the reaction Ru(hfac)(CO)* → Ru(hfac)* + CO* on Ru(0001), hfac: hexafluoroacetylacetonate by optB88-vdW//rev-vdW-DF2 (remark: the same calculation in rev-vdW-DF2 missed its lab check) -> activation barrier relative to the adsorbed reactant 0.34 eV
the reaction AlH3(N(CH3)3)* → AlH2(N(CH3)3)* + H* on Mo(110) precovered with 5.3 Br per nm², 1.12 nm² cell by optB88-vdW//rev-vdW-DF2 (remark: the same calculation in rev-vdW-DF2 missed its lab check on clean surfaces' barriers; the layer rearranges into a higher form than its reference, and a lower one may exist; it may split as it lands) -> activation barrier relative to the adsorbed reactant 0.24 eV